{"formula": "SiSF₈", "sg": "P1", "xc": "r²SCAN+rVV10", "crystallographic density Dx [g/cm^3]": 2.65, "E_coh [eV atom⁻¹]": 4.01}
{"formula": "Ni₃InGa₂", "sg": "P2₁2₁2₁", "xc": "DFT (PBEsol)", "crystallographic density Dx [g/cm^3]": 8.97, "Fermi-level density of states [per eV per atom]": 0.39}
{"formula": "TiMoSi₄", "sg": "Cccm", "xc": "r2SCAN meta-GGA", "crystallographic density Dx [g/cm^3]": 5.22, "E_coh [eV atom⁻¹]": 5.26, "Fermi-level density of states [per eV per atom]": 0.476}
{"formula": "Ca₂Rh₃In", "sg": "P6₃/mmc", "xc": "r2SCAN meta-GGA", "crystallographic density Dx [g/cm^3]": 7.29, "energy relative to the most stable decomposition products [meV per atom]": 22, "E_coh [eV atom⁻¹]": 4.33, "Fermi-level density of states [per eV per atom]": 0.57}
{"formula": "NiPtO4", "sg": "P4122", "xc": "r²SCAN+U", "crystallographic density Dx [g/cm^3]": 7.43, "energy relative to the most stable decomposition products [meV per atom]": 99}
{"formula": "CuTiO₃", "sg": "Cc", "xc": "r²SCAN+U", "crystallographic density Dx [g/cm^3]": 5.16, "energy relative to the most stable decomposition products [meV per atom]": 77}
{"formula": "Ce2O2Se", "sg": "I4/mmm", "xc": "r2SCAN meta-GGA", "crystallographic density Dx [g/cm^3]": 6.55, "energy relative to the most stable decomposition products [meV per atom]": -83, "E_coh [eV atom⁻¹]": 6.54}
{"formula": "Ba₂FeO₄", "sg": "I4/mmm", "xc": "r2SCAN meta-GGA", "crystallographic density Dx [g/cm^3]": 6.28, "energy relative to the most stable decomposition products [meV per atom]": 15, "E_coh [eV atom⁻¹]": 5.31, "Fermi-level density of states [per eV per atom]": 0.11}
{"formula": "TiP₂O₇", "sg": "P2₁/c", "xc": "r²SCAN+rVV10", "crystallographic density Dx [g/cm^3]": 2.96, "energy relative to the most stable decomposition products [meV per atom]": -74, "E_coh [eV atom⁻¹]": 5.92, "measured": "TiP2O7 (cubic, Pa-3): density 3.106 g/cm³ (x-ray data)"}
{"formula": "TaBeB", "sg": "I4̄m2", "xc": "r2SCAN meta-GGA", "crystallographic density Dx [g/cm^3]": 11.25, "energy relative to the most stable decomposition products [meV per atom]": 22, "E_coh [eV atom⁻¹]": 6.69, "Fermi-level density of states [per eV per atom]": 0.07}
{"formula": "NaAsTe₂", "sg": "I4₁md", "xc": "r2SCAN meta-GGA", "crystallographic density Dx [g/cm^3]": 4.99, "energy relative to the most stable decomposition products [meV per atom]": 66, "E_coh [eV atom⁻¹]": 2.51}
{"formula": "Ag₂NiMnO₄", "sg": "P2/m", "xc": "r²SCAN+U", "crystallographic density Dx [g/cm^3]": 6.93, "energy relative to the most stable decomposition products [meV per atom]": -52}